Simulation summary

| Formula | System | Theory | Remark | Result |
|---|---|---|---|---|
| amorphous In-Ga-Zn oxide (In:Ga:Zn = 2:1:2) | Zn atom (bonded to 4 O; 3.11 Å from the defect) at interstitial H (charge +1; as a hydroxyl; nearest metals In at 2.5 Å, Zn at 2.7 Å, In at 2.8 Å, Ga at 2.9 Å and In at 3.1 Å) | HSE06 on r2SCAN geometries | such values missed their lab check; a learned potential made the glass | quadrupole coupling C_Q of ⁶⁷Zn -10.2 MHz |
| reduced-density amorphous InGaZnO<sub>4</sub> (ρ = 5.24 g cm⁻³) | Zn atom (bonded to 4 O at 1.86 to 2.38 Å), sample 3, generated by quenching, no defect introduced | HSE06 on r2SCAN geometries | such values missed their lab check; a learned potential made the glass | quadrupole coupling C_Q of ⁶⁷Zn 43.3 MHz |
| amorphous 1:1:2 indium-gallium-zinc oxide | Zn atom (bonded to 4 O at 1.92 to 2.00 Å), sample 5, generated by quenching, no defect introduced | HSE06 on r2SCAN geometries | such values missed their lab check; a learned potential made the glass | quadrupole coupling C_Q of ⁶⁷Zn 24.6 MHz |
| Ga-Zn-O in the amorphous phase (Ga:Zn at. ratio 1:2) | Zn atom (neighbours O at 2.05, 2.06, 2.09 and 2.12 Å; H at 1.64 Å; nearest metal Ga at 2.81 Å; 1.64 Å from the defect) at interstitial H (charge -1; as H on metal; nearest metals Zn at 1.6 Å, Zn at 1.8 Å, Ga at 2.8 Å, Ga at 2.9 Å and Ga at 3.1 Å) | LAK on r2SCAN geometries | such values missed their lab check; a learned potential made the glass; usually not the lowest form at this charge; the sign means little, as η is near 1 | quadrupole coupling C_Q of ⁶⁷Zn -22.8 MHz; field-gradient asymmetry η 0.90 |
| In-Zn-O in the amorphous phase (In:Zn at. ratio 1:1) | Zn atom (bonded to 4 O at 1.95 to 2.03 Å), sample 2, generated by quenching, no defect introduced | HSE06 on r2SCAN geometries | such values missed their lab check; a learned potential made the glass | quadrupole coupling C_Q of ⁶⁷Zn 23.3 MHz |
| amorphous 3:2:1 indium-gallium-zinc oxide | Zn atom (bonded to 4 O; 3.43 Å from the defect) at an O vacancy holding two H (charge +2; as one H on metal and a hydroxyl; the missing O was bonded to 2 In and 1 Zn; nearest metals In at 1.9 Å, Zn at 2.3 Å, In at 2.6 Å, Ga at 2.9 Å and Ga at 3.3 Å) | HSE06 on r2SCAN geometries | such values missed their lab check; a learned potential made the glass | quadrupole coupling C_Q of ⁶⁷Zn 29.7 MHz |
| amorphous In-Ga-Zn oxide (In:Ga:Zn = 2:1:1) | Zn atom (bonded to 4 O; 3.92 Å from the defect) at an O vacancy holding one H (charge -1; as H on metal; the missing O was bonded to 3 In and 1 Zn; nearest metals Zn at 1.8 Å, In at 2.2 Å, In at 2.7 Å, In at 2.8 Å and In at 3.4 Å) | LAK on r2SCAN geometries | such values missed their lab check; a learned potential made the glass; it may ionize in a larger cell; metals trap two of the electrons, and in HSE06 such forms are almost never as stable as charge +1 | quadrupole coupling C_Q of ⁶⁷Zn 13.6 MHz |
| In-Zn-O in the amorphous phase (In:Zn at. ratio 1:5) | Zn atom (bonded to 3 O; to 4 O without the defect; 3.06 Å from the defect) at an O vacancy holding one H (charge -1; as H on metal; the missing O was bonded to 1 In and 3 Zn; nearest metals Zn at 1.8 Å, Zn at 2.2 Å, In at 2.3 Å, Zn at 2.5 Å and Zn at 3.1 Å) | r2SCAN | such values missed their lab check; a learned potential made the glass; it may ionize in a larger cell; metals trap two of the electrons, and in HSE06 such forms are almost never as stable as charge +1 | quadrupole coupling C_Q of ⁶⁷Zn 43.0 MHz; field-gradient asymmetry η 0.70 |
| In-Zn-O in the amorphous phase (In:Zn at. ratio 1:3) | Zn atom (bonded to 4 O; 2.99 Å from the defect) at an O vacancy holding two H (charge +2; as one H on metal and a hydroxyl; the missing O was bonded to 1 In and 3 Zn; nearest metals Zn at 1.9 Å, Zn at 1.9 Å, In at 2.4 Å, Zn at 2.5 Å and Zn at 3.0 Å) | r2SCAN | such values missed their lab check; a learned potential made the glass | quadrupole coupling C_Q of ⁶⁷Zn -21.4 MHz; field-gradient asymmetry η 0.89 |
| amorphous 1:3:2 indium-gallium-zinc oxide | Zn atom (bonded to 4 O; 3.66 Å from the defect) at an O vacancy holding one H (charge +1; as H on metal; the missing O was bonded to 1 In, 1 Ga and 1 Zn; nearest metals Zn at 1.8 Å, In at 2.2 Å, Ga at 2.7 Å, Zn at 3.3 Å and Zn at 3.7 Å) | HSE06 on r2SCAN geometries | such values missed their lab check; a learned potential made the glass | quadrupole coupling C_Q of ⁶⁷Zn 19.0 MHz |
| amorphous 4:2:3 indium-gallium-zinc oxide | Zn atom (bonded to 4 O; 3.28 Å from the defect) at an O vacancy holding two H (charge 0; as two H on metals; the missing O was bonded to 3 In and 1 Zn; nearest metals Zn at 2.1 Å, In at 2.2 Å, In at 2.3 Å, In at 2.5 Å and Zn at 3.1 Å) | LAK on r2SCAN geometries | such values missed their lab check; a learned potential made the glass | quadrupole coupling C_Q of ⁶⁷Zn 15.9 MHz |
| amorphous In-Ga-Zn oxide (In:Ga:Zn = 1:1:4) | Zn atom (bonded to 4 O; 2.45 Å from the defect) at interstitial H (charge -1; as H on metal; nearest metals Zn at 1.7 Å, In at 2.0 Å, Zn at 2.4 Å, Zn at 3.1 Å and Ga at 3.3 Å) | HSE06 on r2SCAN geometries | such values missed their lab check; a learned potential made the glass; usually not the lowest form at this charge | quadrupole coupling C_Q of ⁶⁷Zn -29.3 MHz |
| amorphous 3:1:2 indium-gallium-zinc oxide | Zn atom (bonded to 4 O; 3.43 Å from the defect) at an O vacancy (charge +2; the missing O was bonded to 1 In and 3 Zn; nearest metals Zn at 2.2 Å, In at 2.3 Å, Zn at 2.5 Å, Zn at 2.5 Å and Zn at 3.4 Å) | LAK on r2SCAN geometries | such values missed their lab check; a learned potential made the glass | quadrupole coupling C_Q of ⁶⁷Zn 26.2 MHz |
| amorphous Ga-Zn oxide (Ga:Zn = 1:1) | Zn atom (bonded to 4 O; 3.64 Å from the defect) at an O vacancy holding two H (charge +2; as one H on metal and a hydroxyl; the missing O was bonded to 2 Ga and 1 Zn; nearest metals Ga at 1.7 Å, Ga at 2.1 Å, Zn at 2.2 Å, Zn at 3.3 Å and Zn at 3.5 Å) | HSE06 on r2SCAN geometries | such values missed their lab check; a learned potential made the glass | quadrupole coupling C_Q of ⁶⁷Zn 23.0 MHz |
| Ga-Zn-O in the amorphous phase (Ga:Zn at. ratio 1:5) | Zn atom (bonded to 4 O; 3.34 Å from the defect) at an O vacancy holding one H (charge -1; as H on metal; the missing O was bonded to 4 Zn; nearest metals Zn at 1.4 Å, Zn at 1.6 Å, Zn at 1.8 Å, Zn at 2.2 Å and Zn at 3.6 Å) | LAK on r2SCAN geometries | such values missed their lab check; a learned potential made the glass; metals trap two of the electrons, and in HSE06 such forms are almost never as stable as charge +1 | quadrupole coupling C_Q of ⁶⁷Zn 17.6 MHz |
| amorphous 5:1:6 indium-gallium-zinc oxide | Zn atom (bonded to 4 O and 1 H; to 4 O without the defect; 1.80 Å from the defect) at interstitial H (charge -1; as H on metal; nearest metals Zn at 1.7 Å, Zn at 1.8 Å, Zn at 2.7 Å, Zn at 3.1 Å and Zn at 3.2 Å) | LAK on r2SCAN geometries | such values missed their lab check; a learned potential made the glass; usually not the lowest form at this charge | quadrupole coupling C_Q of ⁶⁷Zn 13.3 MHz |
| amorphous 2:2:1 indium-gallium-zinc oxide | Zn atom (bonded to 4 O; 2.56 Å from the defect) at interstitial H (charge -1; as a hydroxyl; nearest metals Ga at 2.4 Å, Zn at 2.6 Å, Zn at 2.6 Å, In at 2.8 Å and Ga at 2.9 Å) | LAK on r2SCAN geometries | such values missed their lab check; a learned potential made the glass; it may ionize in a larger cell; metals trap two of the electrons, and in HSE06 such forms are almost never as stable as charge +1; the sign means little, as η is near 1 | quadrupole coupling C_Q of ⁶⁷Zn 14.5 MHz |
| amorphous In-Ga-Zn oxide (In:Ga:Zn = 1:3:6) | Zn atom (bonded to 5 O; 3.55 Å from the defect) at an O vacancy (charge 0; the missing O was bonded to 1 In, 2 Ga and 1 Zn; nearest metals Ga at 1.6 Å, Ga at 1.7 Å, Zn at 1.8 Å, In at 2.8 Å and Ga at 3.2 Å) | r2SCAN | such values missed their lab check; a learned potential made the glass | quadrupole coupling C_Q of ⁶⁷Zn 23.9 MHz; field-gradient asymmetry η 0.52 |
| amorphous In-Ga-Zn oxide (In:Ga:Zn = 1:2:1) | Zn atom (bonded to 5 O at 1.95 to 2.33 Å), defect-free, quenched sample 1 | LAK on r2SCAN geometries | such values missed their lab check; a learned potential made the glass | quadrupole coupling C_Q of ⁶⁷Zn 15.1 MHz |